Within HSE06, Ta$_{2}$NbAsP$_{2}$ [Amm2] (uniaxially strained by -2% along [001]) is found to have a mean density of states in a window of roughly ±0.2 eV centred on E$_{F}$ of 0.131 states/eV per atom, a strain-induced change in total energy of 4.722 meV per atom and a uniaxial stress (+ tensile, − compressive) of -4.940 GPa.

Within AM05, Sn5Ge2Si3 [R3m] (at 3 GPa) is found to have a mean density of states in a window of roughly ±0.2 eV centred on E$_{F}$ of 0.189 states/eV per atom.